Calculated properties

a mean-field microkinetic model on optB88-vdW//rev-vdW-DF2 (worse than guessing on published processes) run on thermal ALD of Rh on Rh(211) from Rh(cod)Cp, then N2H4, doses: 10 Pa for 2 s then 100 Pa for 10 s, with 5 s purges, cod: 1,5-cyclooctadiene (remark: this model missed its lab check; every site acts as a step edge in the model; the precursor already loosens a ligand as it lands; the model has no sink for the precursor's carbon, so any that stays limits growth) finished: ALD window lower temperature limit, 50–400 °C scan = 350 °C